First-principles data

formula & space group & system & method & result \\
\hline
monoclinic TiSn$_{5}$O$_{12}$ & Pc, No. 7 & carriers: electrons & HSE06 with spin-orbit coupling where it matters, over all directions & effective mass of electrons 0.39 mₑ \\
orthorhombic TiNb$_{2}$C$_{3}$ & Immm, No. 71 & spin-orbit: if heavy & anisotropic Eliashberg theory in r²SCAN & anisotropic Migdal–Eliashberg critical temperature T$_{c}$ (r²SCAN, SOC-corrected where applicable) 7.6 K \\
tetragonal Ta$_{3}$WO & P4/mmm, No. 123 & - & r²SCAN & magnetic moment per atom 0.00 μB/atom \\
hexagonal MoSe$_{2}$ & P6$_{3}$mc, No. 186 & - & r²SCAN+rVV10 & atomic volume 20.6 Å^3/atom \\